| compound | symmetry | functional | formation energy [eV/atom] |
|---|---|---|---|
| RuIrB2 | P-6m2, hexagonal | r²SCAN | -0.3 |
| CaMg2Au | Cmcm, orthorhombic | r²SCAN | -0.5 |